Computed values

r2SCAN ΔSCF predicts that a Zn atom (with a share of the trapped electrons; neighbours O at 2.01, 2.01 and 2.26 Å; nearest metal Zn at 2.44 Å; 2.42 Å from the defect) at an O vacancy (charge 0; the missing O was bonded to 1 Ga and 2 Zn; nearest metals Zn at 1.8 Å, Zn at 2.4 Å, Ga at 3.5 Å, Zn at 3.6 Å and Zn at 3.6 Å) in a-InGaZnO₄ (remark: not checked against measurements; a learned potential made the glass; it may ionize in a larger cell; includes a lasting rearrangement of the glass) has a ΔEB(Zn 2p) with respect to the pristine-film Zn average of -0.76 eV.